DFT results

r2SCAN gives one N atom replacing one O atom in a-InGaZnO₄ (where the host O had bonds of 1.89, 2.07, 2.13 and 2.15 Å to Ga, Zn, In and Zn, respectively) (remark: a learned potential made the glass; not checked against measurements, and a related check on crystals missed; one site in one model) an ε(1+/1-) − Ev of 0.90 eV.
rev-vdW-DF2 predicts that Hf-site vacancy in a freestanding monolayer of the 1T polytype of HfS₂ (remark: one charge is never the lowest in HSE06 (negative U); such values missed their lab check) has an ε(1+/0) − Ev of -0.27 eV, an Ec − ε(1+/0) of 1.49 eV, a position of the +1/0 defect transition level relative to E_vac of -6.79 eV, an ε(0/1-) − Ev of 1.14 eV, an Ec − ε(0/1-) of 0.08 eV and a position of the 0/-1 defect transition level relative to E_vac of -5.38 eV.
DD-RSH-CAM predicts that the B interstitial in AsGeSe in #52 (remark: a lower state may be missing; the guest may have taken a host atom's site; this method missed its lab check) has an ε(1+/1-) − Ev of 1.63 eV and an Ec − ε(1+/1-) of 0.85 eV.
r2SCAN+rVV10 predicts that an adatom of H on free-standing monolayer arsenene (buckled honeycomb) (remark: such values missed their lab check) has an ε(1+/0) − Ev of 0.67 eV, an Ec − ε(1+/0) of 1.25 eV, a position of the +1/0 defect transition level relative to E_vac of -4.99 eV, an ε(0/1-) − Ev of 1.51 eV, an Ec − ε(0/1-) of 0.41 eV and a position of the 0/-1 defect transition level relative to E_vac of -4.16 eV.
rev-vdW-DF2 gives substitutional defect Ag_Pt in an unsupported 1T-PtSe₂ sheet one monolayer thick (remark: such values missed their lab check) an ε(1+/0) − Ev of -0.01 eV, an Ec − ε(1+/0) of 1.31 eV, a position of the +1/0 defect transition level relative to E_vac of -5.87 eV, an ε(0/1-) − Ev of 0.99 eV, an Ec − ε(0/1-) of 0.31 eV and a position of the 0/-1 defect transition level relative to E_vac of -4.87 eV.
G0W0@r2SCAN + r2SCAN relaxation energies predicts that P on Al's site in YAl3N4 in Cm (an ordered alloy, on the 2a site with 4 N neighbours at a mean 1.96 Å) (remark: a charge may not be stable; the host's gap may be too narrow; not converged with the cell's size; not checked against measurements) has an ε(0/2-) − Ev of 3.41 eV and an ε(2-/3-) − Ev of 3.68 eV.
r2SCAN with HSE06 band edges gives Al on the Sn site in rutile O₂Sn (remark: may be too deep; the host's gap may be too narrow; the carriers probably lie mostly on the host's atoms; this method missed its lab check) an ε(0/1-) − Ev of 1.13 eV and an Ec − ε(0/1-) of 1.72 eV.
HISS predicts that Te on the O site in monoclinic O₂Zr in #14 (O site, CN = 3 (Zr), d_avg = 2.09 Å, M = 1 μB (q = +3), 0 μB (q = +2), metastable at q = +3) (remark: it has rearranged away from the named sites; one charge is never the lowest (negative U); this method missed its lab check) has an ε(3+/2+) − Ev of 2.46 eV and an Ec − ε(3+/2+) of 3.68 eV.
HSE06 gives C on the Hf site in ordered Hf₀.₅Zr₀.₅O₂ in #65 (remark: the carriers may be the host's own; a charge may not be stable; the host's gap may be too narrow) an ε(4+/0) − Ev of 0.91 eV and an Ec − ε(4+/0) of 4.41 eV.
r2SCAN+rVV10 + spin-orbit coupling predicts that Ni on Se's site in free-standing monolayer 2H-WSe2 (remark: such values missed their lab check) has an ε(0/1-) − Ev of 1.35 eV, an Ec − ε(0/1-) of 0.06 eV and a position of the 0/-1 defect transition level relative to E_vac of -3.74 eV.
HSE06 gives Ca on the C site in zinc-blende CSi (remark: a less sure level) an ε(4+/3+) − Ev of 0.40 eV, an Ec − ε(4+/3+) of 1.82 eV, an ε(3+/2+) − Ev of 1.01 eV, an Ec − ε(3+/2+) of 1.22 eV, an ε(2+/1+) − Ev of 1.53 eV and an Ec − ε(2+/1+) of 0.70 eV.
HISS predicts that Cd on the Si site in β-N₄Si₃ (overall spin moment 2 μB when the defect charge is 0, 1 μB when it is -1) (remark: the spin is unsure; this method missed its lab check) has an ε(0/1-) − Ev of 1.12 eV and an Ec − ε(0/1-) of 5.50 eV.